S on N's site with added H near the interface of SiO2 on the polar faces of GaN, 3.9 Å into the GaN from its (0001) gallium-face interface with SiO2 (interface 1) by TASK (remark: one site in one model; a metastable level in HSE06; the same calculation in HSE06 missed its lab check) -> transition level above valence band of GaN (+2/+1) 2.87 eV, transition level above valence band of GaN (+1/0) 1.49 eV
C substituting for Ga near the interface of Al2O3 on GaN(0001), 1.3 Å into the GaN from its (0001) gallium-face interface with Al2O3 (interface 1) by TASK (remark: one site in one model; the same calculation in HSE06 missed its lab check) -> transition level above valence band of GaN (+1/0) 2.34 eV
nitrogen vacancy near the Si3N4/GaN(1-100) interface, depth 1.6 Å in GaN from interface 2, 4 Ga nearest neighbours by HISS (remark: one site in one model; a metastable level in HSE06; not converged with the cell's size; the same calculation in HSE06 missed its lab check) -> transition level above valence band of GaN (+3/+2) 1.24 eV
near-interface Ga vacancy, Al2SiO5 on (0001) GaN, 6.1 Å into GaN from interface 1, Ga-face GaN (0001) / Al2SiO5, 4-fold N coordination by TASK (remark: one site in one model; the defect moves or rebonds away from this site; the same calculation in HSE06 missed its lab check) -> transition level above valence band of GaN (+2/0) 0.33 eV